First-principles data

Crystal, Space group, observed, Theory, Result
scheelite-type rubidium perrhenate, -, density 4.99 g/cm³ (H0_4), r²SCAN, volumetric mass density 4.94 g/cc; signed distance to the hull of all other phases (positive above) -184 meV per atom
potassium zirconate (K₂ZrO₃), "Pnma, #62", "density 3.3 g/cm³ (single crystal, X-ray density, X-ray diffraction)", r²SCAN, volumetric mass density 3.38 g/cc; signed distance to the hull of all other phases (positive above) -27 meV per atom; cohesive energy (E_coh) 5.34 eV atom⁻¹
Co₃NaGe₄, "R-3m, #166", -, r²SCAN, volumetric mass density 6.31 g/cc; signed distance to the hull of all other phases (positive above) 102 meV per atom; cohesive energy (E_coh) 3.88 eV atom⁻¹; electronic density of states at the Fermi level N(EF) 0.52 per eV per atom
beryllium fluoride (BeF₂), "I4/mcm, #140", BeF2 (amorphous): density 1.986 g/cm³ (298 K); BeF2 (cristobalite): cohesive energy 4.94 eV per atom, r²SCAN+rVV10, volumetric mass density 2.39 g/cc; cohesive energy (E_coh) 5.22 eV atom⁻¹
Mo₂Ti₆N₉, "Imm2, #44", -, r²SCAN, volumetric mass density 5.93 g/cc; cohesive energy (E_coh) 6.36 eV atom⁻¹; electronic density of states at the Fermi level N(EF) 0.334 per eV per atom
Cs3SiB11H2, Cmcm, -, r²SCAN+rVV10, volumetric mass density 3.75 g/cc; signed distance to the hull of all other phases (positive above) 23 meV per atom; cohesive energy (E_coh) 4.95 eV atom⁻¹
V9Mn8Fe2, R-3m, -, r²SCAN, volumetric mass density 6.78 g/cc; signed distance to the hull of all other phases (positive above) 14 meV per atom; cohesive energy (E_coh) 4.26 eV atom⁻¹; electronic density of states at the Fermi level N(EF) 0.40 per eV per atom
Au₂Mo₂Nb, "I4/mmm, #139", -, vdW-DF-cx, volumetric mass density 13.74 g/cc; signed distance to the hull of all other phases (positive above) 197 meV per atom; electronic density of states at the Fermi level N(EF) 0.80 per eV per atom
Cd2SnGeN4, Pmn21, -, r²SCAN, volumetric mass density 6.86 g/cc; signed distance to the hull of all other phases (positive above) 94 meV per atom; cohesive energy (E_coh) 3.52 eV atom⁻¹
orthorhombic Bi2Se3, Pnma, Bi2Se3 (R-3m): density 7.7 g/cm³ (293 K), optB88-vdW, volumetric mass density 7.47 g/cc; signed distance to the hull of all other phases (positive above) 23 meV per atom
Au₃Ir₁₀Ni₅, "P-3m1, #164", -, r²SCAN, volumetric mass density 18.59 g/cc; signed distance to the hull of all other phases (positive above) 67 meV per atom; cohesive energy (E_coh) 5.76 eV atom⁻¹; electronic density of states at the Fermi level N(EF) 0.94 per eV per atom
Al₄Zn₇Cd₃Se₁₅, "P1, #1", -, r²SCAN, volumetric mass density 4.85 g/cc; signed distance to the hull of all other phases (positive above) 22 meV per atom; cohesive energy (E_coh) 3.13 eV atom⁻¹
AlFePt₂, "P4/mmm, #123", -, r²SCAN, volumetric mass density 13.89 g/cc; signed distance to the hull of all other phases (positive above) 46 meV per atom; cohesive energy (E_coh) 5.58 eV atom⁻¹; electronic density of states at the Fermi level N(EF) 0.24 per eV per atom
Cu₆Ge₅O₁₇BF, "P1, #1", -, r²SCAN+U, volumetric mass density 3.46 g/cc; signed distance to the hull of all other phases (positive above) 73 meV per atom
NiMn, "P4/nmm, #129", -, r²SCAN, volumetric mass density 7.78 g/cc; signed distance to the hull of all other phases (positive above) 131 meV per atom; cohesive energy (E_coh) 4.10 eV atom⁻¹; electronic density of states at the Fermi level N(EF) 0.26 per eV per atom
VK₂RbSe₃S, "Pnma, #62", -, r²SCAN+rVV10, volumetric mass density 3.34 g/cc; signed distance to the hull of all other phases (positive above) -12 meV per atom; cohesive energy (E_coh) 3.66 eV atom⁻¹